Computed values

- NaTlPuCl6 (No. 163): r²SCAN+rVV10 electron DOS mass mde 12 m₀, NC (300 K) 1e+21 per cm³, gap to the next-higher conduction band in the same spin channel 0.00 eV, absolute energy difference between the majority- and minority-spin conduction band edges 1.06 eV, mh 2.8 m₀, valence band DOS mass 2.1 m₀
- Rb2LiLuF6 (No. 225): DFT (r2SCAN) electron DOS mass mde 0.50 m₀, NC (300 K) 9e+18 per cm³, energy of the next conduction band above the lowest one 1.39 eV, mh 20 m₀, valence band DOS mass 46 m₀, VB effective density of states at room temperature 7.8e+21 per cm³
- NiFe(PO4)2 (No. 11): r²SCAN+U electron DOS mass mde 4.4 m₀, NC (300 K) 2.3e+20 per cm³, gap to the next-higher conduction band in the same spin channel 0.00 eV, mh 3.0 m₀, valence band DOS mass 6.5 m₀, VB effective density of states at room temperature 4.1e+20 per cm³
- KCo3Fe(PO4)3 (Pnnm): r²SCAN+U electron DOS mass mde 24 m₀, NC (300 K) 2.9e+21 per cm³, gap to the next-higher conduction band in the same spin channel 0.00 eV, absolute energy difference between the majority- and minority-spin conduction band edges 0.54 eV, valence band DOS mass 13 m₀, VB effective density of states at room temperature 1.2e+21 per cm³
- RbZn(HSeO3)2Br (No. 13): DFT (r2SCAN) electron DOS mass mde 1.3 m₀, NC (300 K) 3.7e+19 per cm³, energy of the next conduction band above the lowest one 0.04 eV, mh 2.9 m₀, valence band DOS mass 3.3 m₀, VB effective density of states at room temperature 1.5e+20 per cm³
- KCoSnO4 (P2/m): r²SCAN+U electron DOS mass mde 2.5 m₀, NC (300 K) 9.7e+19 per cm³, energy of the next conduction band above the lowest one 0.62 eV, mh 2.7 m₀, valence band DOS mass 3.9 m₀, VB effective density of states at room temperature 1.9e+20 per cm³
- TlNdP2S7 (No. 14): r²SCAN+rVV10 electron DOS mass mde 3.2 m₀, NC (300 K) 1.4e+20 per cm³, energy of the next conduction band above the lowest one 0.00 eV, mh 1.5 m₀, valence band DOS mass 2.0 m₀, VB effective density of states at room temperature 7e+19 per cm³
- CH3Br (No. 36): r²SCAN+rVV10 electron DOS mass mde 1.4 m₀, NC (300 K) 4e+19 per cm³, energy of the next conduction band above the lowest one 0.82 eV, mh 3.4 m₀, valence band DOS mass 8.5 m₀, VB effective density of states at room temperature 6.3e+20 per cm³
- C5H9NO6P2S (No. 2): r²SCAN+rVV10 electron DOS mass mde 11 m₀, NC (300 K) 8.7e+20 per cm³, energy of the next conduction band above the lowest one 0.01 eV, mh 7.5 m₀, valence band DOS mass 7.3 m₀, VB effective density of states at room temperature 5e+20 per cm³
- NH4VO3 (No. 57): r²SCAN+rVV10 electron DOS mass mde 7.4 m₀, NC (300 K) 5.1e+20 per cm³, energy of the next conduction band above the lowest one 0.00 eV, mh 3.7 m₀, valence band DOS mass 7.2 m₀, VB effective density of states at room temperature 4.8e+20 per cm³
- Li3YTe3 (No. 148): r²SCAN+rVV10 electron DOS mass mde 3.2 m₀, NC (300 K) 1.4e+20 per cm³, energy of the next conduction band above the lowest one 0.04 eV, mh 0.52 m₀, valence band DOS mass 0.70 m₀, VB effective density of states at room temperature 1.5e+19 per cm³
- CaPbZn2F8 (I-4): DFT (r2SCAN) electron DOS mass mde 6.3 m₀, NC (300 K) 4e+20 per cm³, energy of the next conduction band above the lowest one 1.10 eV, mh 4.7 m₀, valence band DOS mass 7.9 m₀, VB effective density of states at room temperature 5.6e+20 per cm³
- Nd3FeO6 (No. 36): r²SCAN+U electron DOS mass mde 5.3 m₀, NC (300 K) 3e+20 per cm³, gap to the next-higher conduction band in the same spin channel 0.00 eV, absolute energy difference between the majority- and minority-spin conduction band edges 1.22 eV, mh 8.9 m₀, valence band DOS mass 7.1 m₀
- RbLiBi2Mo4O16 (No. 15): DFT (r2SCAN) electron DOS mass mde 6.8 m₀, NC (300 K) 4.4e+20 per cm³, energy of the next conduction band above the lowest one 0.00 eV, mh 2.1 m₀, valence band DOS mass 3.9 m₀, VB effective density of states at room temperature 1.9e+20 per cm³
- Ca3Fe3SbSi2O14 (No. 150): r²SCAN+U electron DOS mass mde 5.2 m₀, NC (300 K) 3e+20 per cm³, gap to the next-higher conduction band in the same spin channel 0.14 eV, absolute energy difference between the majority- and minority-spin conduction band edges 0.18 eV, mh 15 m₀, valence band DOS mass 8.2 m₀
- Na2Bi(AsO4)(CO3) (P21/m): DFT (r2SCAN) electron DOS mass mde 2.3 m₀, NC (300 K) 8.7e+19 per cm³, energy of the next conduction band above the lowest one 0.00 eV, mh 1.7 m₀, valence band DOS mass 5.8 m₀, VB effective density of states at room temperature 3.5e+20 per cm³
- Tl2YScTe4 (P2/m): r²SCAN+rVV10 electron DOS mass mde 1.8 m₀, NC (300 K) 6.2e+19 per cm³, energy of the next conduction band above the lowest one 0.11 eV, mh 0.21 m₀, valence band DOS mass 0.21 m₀, VB effective density of states at room temperature 2.4e+18 per cm³
- C3H4KN9O3 (No. 2): r²SCAN+rVV10 electron DOS mass mde 20 m₀, NC (300 K) 2.2e+21 per cm³, energy of the next conduction band above the lowest one 0.00 eV, mh 34 m₀, valence band DOS mass 13 m₀, VB effective density of states at room temperature 1.2e+21 per cm³
- MnSnF6 (No. 149): r²SCAN+U electron DOS mass mde 0.59 m₀, NC (300 K) 1.2e+19 per cm³, gap to the next-higher conduction band in the same spin channel 1.23 eV, mh 26 m₀, valence band DOS mass 17 m₀, VB effective density of states at room temperature 1.7e+21 per cm³
- sodium tetratitanate (No. 12): DFT (r2SCAN) electron DOS mass mde 5.8 m₀, NC (300 K) 3.5e+20 per cm³, energy of the next conduction band above the lowest one 0.11 eV, mh 29 m₀, valence band DOS mass 23 m₀, VB effective density of states at room temperature 2.9e+21 per cm³
- Li2Ca3MgSi2N6 (C2/m): DFT (r2SCAN) electron DOS mass mde 2.0 m₀, NC (300 K) 7.1e+19 per cm³, energy of the next conduction band above the lowest one 0.32 eV, mh 1.7 m₀, valence band DOS mass 2.7 m₀, VB effective density of states at room temperature 1.1e+20 per cm³
- Ra2LaTaO6 (No. 12): DFT (r2SCAN) electron DOS mass mde 1.4 m₀, NC (300 K) 4e+19 per cm³, energy of the next conduction band above the lowest one 0.52 eV, mh 3.3 m₀, valence band DOS mass 10 m₀, VB effective density of states at room temperature 8e+20 per cm³
- Cs4AuCl3 (No. 65): r²SCAN+rVV10 electron DOS mass mde 1.4 m₀, NC (300 K) 4e+19 per cm³, energy of the next conduction band above the lowest one 0.42 eV, mh 4.3 m₀, valence band DOS mass 5.3 m₀, VB effective density of states at room temperature 3e+20 per cm³
- Rb2CdSnBr6 (No. 148): r²SCAN+rVV10 electron DOS mass mde 0.71 m₀, NC (300 K) 1.5e+19 per cm³, energy of the next conduction band above the lowest one 1.92 eV, mh 0.75 m₀, valence band DOS mass 2.4 m₀, VB effective density of states at room temperature 9.5e+19 per cm³